Simulation summary

According to r²SCAN, the (100) surface of Sr<sub>2</sub>Sb<sub>2</sub>Te in I4/mmm (8.6 Å film) has a mean nearest-neighbour distance of 3.089 Å, a film thickness measured between the outermost atomic centers of 10.03 Å and a minimum interatomic distance of 2.914 Å. At the MS1 level, YScPd2Ga2 in P-3m1 (remark: doubtful: it includes the strain energy of another functional's geometry) shows a formation enthalpy of -0.97 eV per atom. At the HSE06 level, MgCd<sub>2</sub>Zn<sub>4</sub>Te<sub>7</sub> in R3m shows a lattice parameter a of 4.451 Å and a lattice parameter c of 76.95 Å. At the rSCAN level, a neutral hafnium vacancy (Vac<sub>Hf</sub>) in VHfTaC<sub>3</sub> in P3m1 (24-atom cell) shows a density of states within about 0.4 eV of the Fermi energy of 0.329 states/eV per atom. At the LDA level, a neutral tantalum vacancy (V<sub>Ta</sub>) (8-fold site) in MgTiTa<sub>2</sub>O<sub>8</sub> in C2 (48-atom cell, from the pure elements) (remark: doubtful: it includes the strain energy of another functional's geometry) shows a formation energy E<sub>f</sub> of 17.97 eV. At the PBEsol+DMFT level, the (001) surface of CrAsSe in P2<sub>1</sub>3 (9.0 Å film) shows a theoretical energy gap of 0.31 eV. According to SevenNet-0 (machine-learned potential), Hf2ScPdCu2Zn3 in Amm2 has a formation enthalpy of -0.36 eV per atom. At the LDA level, the (110) surface of Mg<sub>4</sub>Ag<sub>5</sub>Bi in P4/mmm (4.8 Å film) shows an electron work function of 3.78 eV. According to HISS+SOC, the (010) surface of Ca<sub>2</sub>ScSbO<sub>6</sub> in P2<sub>1</sub>/c (11.3 Å film) (remark: doubtful: it includes the strain energy of another functional's geometry) has a surface energy γ of 1.55 J m⁻². At the BLYP level, a 2D form of TiSSe (remark: doubtful) shows an electron work function of 5.15 eV. At the PBEsol level, HfScAs in Pmm2 shows a R(589 nm) of 46.56 %, an index of refraction at 589 nm of 3.061, an index of refraction at 193 nm of 1.786 and an extinction coefficient k at 193 nm of 2.452. According to r²SCAN, a gallium dopant on a zinc site (Ga<sub>Zn</sub>) in Sr<sub>3</sub>Cu<sub>2</sub>Zn<sub>2</sub>Sb<sub>4</sub> in P-3m1 (1 in 6) has a lattice parameter a of 4.532 Å, a lattice parameter c of 16.52 Å, an average distance from the impurity site to the 4 nearest atoms of 2.757 Å and a ΔV/V (per-atom volumes) of 0.443 %. According to PBEsol, Cl substituting for F in CsIF6 in R-3 (1 in 18) has a ΔE<sub>sub</sub> of 1.70 eV. At the PET-OMat-S (machine-learned potential) level, a neutral Al-on-Ga antisite (site 2 of 2) in Ga3AlAs4 in Pmm2 (32-atom cell, from the pure elements) shows a formation energy E<sub>f</sub> of -0.29 eV. According to r²SCAN, a selenium dopant on a sulfur site (Se<sub>S</sub>) in HgFeC<sub>4</sub>N<sub>4</sub>S<sub>4</sub> in I-4 (1 in 8) has a density of states within about 0.4 eV of the Fermi energy of 0.104 states/eV per atom, a spin polarization around the Fermi energy of -99.97 %, a total magnetization of the cell of 8 μB and a highest spin magnetic moment among all atomic sites of 3.482 μB. At the r2SCAN+SOC level, the (110) surface of AuZnGe in F-43m (4.3 Å film) (remark: doubtful: it includes the strain energy of another functional's geometry) shows a surface energy γ of 0.87 J m⁻².